Computed values

At the PBEsol on r2SCAN geometries level, vacancy-mediated Co diffusion in iridium monosilicide [Pnma, No. 62] (Si sublattice, paired with V_Si, lattice parameters b < a < c) (remark: the same calculation in r2SCAN missed its lab check; an upper bound) shows an Ea for diffusion at constant cv of 0.44 eV.
According to RPBE on r2SCAN geometries, vacancy-mediated Sb diffusion in zirconium nitride [Fm3̄m, No. 225] (replacing nitrogen, with a nitrogen-site vacancy as its partner) (remark: the same calculation in r2SCAN missed its lab check) has an Ea for diffusion at constant cv of 2.66 eV.